Calculated properties

At the r2SCAN level, an O atom (bonded to 2 In and 1 Zn; 3.26 Å from the defect) at an O vacancy (charge 0; the missing O was bonded to 1 In and 2 Zn; nearest metals Zn at 1.8 Å, In at 1.8 Å, Zn at 1.8 Å, In at 3.4 Å and In at 3.4 Å) in amorphous In-Ga-Zn oxide (In:Ga:Zn = 1:3:2) (remark: not checked against measurements; a learned potential made the glass; with the core hole its sign may differ) shows an initial-state O 1s binding-energy shift (relative to its element's mean in the defect-free film) of -0.17 eV and an initial-state O 1s binding-energy shift (relative to the same atom without the defect) of 0.06 eV.
At the ωB97M-V/SMD//B3LYP-D4 with no outer waters level, the aqueous conversion of [WO2(C6H5O)(OH)2]⁻ (trigonal bipyramidal, singlet, ligand bound by 1 phenolic O) to [WO3(C6H5O)]⁻ (tetrahedral, singlet, ligand bound by 1 phenolic O) (balanced by liquid water; ligand, in any protonation state: phenolate) (remark: not checked against measurements) shows a standard Gibbs energy change at 25 °C of -4.6 kJ/mol.
At the r2SCAN molecular dynamics level, one impact of a neutral 15 eV Ar atom on GaN(0001) with an Cl to top-Ga ratio of 3:4 (incident along the normal, aimed at a point 0.1 Å from the highest atom, which is Cl, on a line that passes 0.13 Å from Cl 2.1 Å above the top and 0.40 Å from Ga at the top, slab at 0 K, depths below the host's highest atom, negative above it) (remark: the total energy wasn't well conserved; one trajectory, not a mean) shows a kinetic energy of the projectile (at 76.6 fs) of 2.03 eV, a kinetic energy of the projectile (at 95.7 fs) of 2.07 eV and a kinetic energy of the projectile (at 115.4 fs) of 2.06 eV.
According to HSE06, Pb on Mg's site in MgO (Fm-3m) (charge +2) has a distance from Pb to O (the 6 nearest O) of 2.12 Å and a stretching force constant between Pb and O (the 6 nearest O) of 9.1 eV/Å².
According to r2SCAN, a Ga atom (bonded to 4 O; 2.62 Å from the defect) at interstitial H (charge -1; as a hydroxyl; nearest metals Zn at 2.6 Å, In at 2.6 Å, Ga at 2.6 Å, Zn at 2.6 Å and Ga at 2.7 Å) in amorphous In-Ga-Zn oxide (In:Ga:Zn = 5:1:3) (remark: such values missed their lab check; a learned potential made the glass; it may ionize in a larger cell; metals trap two of the electrons, and in HSE06 such forms are almost never as stable as charge +1; includes a lasting rearrangement of the glass) has a quadrupole coupling C_Q of ⁷¹Ga of 10.1 MHz and a field-gradient asymmetry η of 0.06.
At the r2SCAN level, a Li–Ge defect pair (Liᵢ–Ge_Si) in α-quartz silica (P3₂21) (charge +1) shows a Bader charge of O (one atom 3.0 Å from the defect's centre) of -1.64 e, a Bader charge of O (one atom 3.1 Å from the defect's centre) of -1.45 e, a Bader charge of O (one atom 3.2 Å from the defect's centre) of -1.63 e, a Bader charge of Si (one atom 3.4 Å from the defect's centre) of 3.25 e, a Bader charge of O (one atom 3.4 Å from the defect's centre) of -1.63 e and a Bader charge of Si (one atom 3.6 Å from the defect's centre) of 3.25 e.
According to harmonic transition-state theory on RPBE//rev-vdW-DF2, the reaction Mo(PF3)6* → Mo(PF3)5* + PF3* on Si-terminated tetragonal MoSi2(112) precovered with 1.8 PF3 per nm² (1.65 nm² cell) (remark: counts from the reactant's rearranged layer; may be too fast, as any rise to the separated fragments isn't counted) has a log10 of the reaction probability per collision from the gas (300 °C, if the layer doesn't block it) of -22.8.
At the r2SCAN+rVV10 level, initially bare VN(100) with 6.0 N per nm² removed and 3 Cl put in place of each (0.67 nm² cell) (remark: a rebuilt layer, which a real surface needn't reach; its electronic state is in doubt) shows a work function of 5.77 eV and a change in work function from the unmodified surface of 2.13 eV.